First-principles data

## amorphous InGaZnO4 with a low mass density of 5.53 g cm⁻³, In atom (bonded to 6 O at 2.06 to 2.42 Å), melt-quench model no. 7, without defects
HSE06 on r²SCAN geometries results
remark: such values missed their lab check, which had only other elements; a learned potential made the glass
¹¹⁵In quadrupolar coupling constant C_Q: -240 MHz